Computed values

| formula | case | functional | remark | thermodynamic charge-state transition energy (0/-1) measured from the valence band top of amorphous InGaZnO<sub>4</sub> [eV] |
|---|---|---|---|---|
| Zn on Al's site near the interface of amorphous Al2O3 on amorphous InGaZnO4 | 0.9 Å into the amorphous Al2O3 from interface 1, at a site bonded to 4 O | TASK | one site in one model; one charge is only metastable; the glass itself may hold the carrier; includes a wider rearrangement of the stack; not converged with the cell's size; the same calculation in HSE06 missed its lab check | 0.16 |